r2SCAN+rVV10 predicts that wurtzite Al0.67Sc0.33N with 16.7% B on the cation sublattice ((0001) thin film under +2% biaxial strain, one quasirandom Al24Sc16B8N48 supercell, monodomain state) has an e33^clamped-ion of -0.35 C m⁻², an internal-strain contribution to the piezoelectric constant e33 of 3.27 C m⁻² and a clamped-ion component C33 of the elastic tensor of 377 GPa. r2SCAN+rVV10 predicts that polar o-HfO2 with 12.5% of the cations replaced by B and 3.12% of the O sites left vacant as compensation (stress-free, one Hf28B4O62 SQS, monodomain, 1 = long axis, 3 = polarization direction with fluorite as the nonpolar reference) has an e33^clamped-ion of 0.44 C m⁻², an internal-strain contribution to the piezoelectric constant e33 of -1.32 C m⁻² and a clamped-ion component C33 of the elastic tensor of 471 GPa. r2SCAN+rVV10 gives wurtzite AlN with 16.7% Sc on the cation sublattice ((0001) thin film under -3% biaxial strain, one quasirandom Al40Sc8N48 supercell, monodomain state) an e33^clamped-ion of -0.67 C m⁻², an internal-strain contribution to the piezoelectric constant e33 of 1.88 C m⁻² and a clamped-ion component C33 of the elastic tensor of 471 GPa. r2SCAN+rVV10 gives wurtzite ZnO with 66.7% Mg on the cation sublattice ((0001) thin film under +2% biaxial strain, one quasirandom Mg32Zn16O48 supercell, monodomain state) an e33^clamped-ion of -0.19 C m⁻², an internal-strain contribution to the piezoelectric constant e33 of 2.54 C m⁻² and a clamped-ion component C33 of the elastic tensor of 240 GPa. r2SCAN+rVV10 predicts that Mg-Hf co-doped wurtzite GaN with 16.7% Mg and 16.7% Hf on the cation sites ((0001) thin film under -2% biaxial strain, one quasirandom Ga32Mg8Hf8N48 supercell, monodomain state) has an e33^clamped-ion of -0.88 C m⁻², an internal-strain contribution to the piezoelectric constant e33 of 1.95 C m⁻² and a clamped-ion component C33 of the elastic tensor of 419 GPa. r2SCAN+rVV10 gives polar orthorhombic (Pca21) ZrO2 with N on 3.12% of the anion sites and H on 3.12% of the anion sites (cell and ions relaxed to zero stress, Zr32O60N2H2 cell, single-domain state, 1 along the long axis, 3 along P measured from the fluorite phase) an e33^clamped-ion of 0.64 C m⁻², an internal-strain contribution to the piezoelectric constant e33 of -1.87 C m⁻² and a clamped-ion component C33 of the elastic tensor of 424 GPa.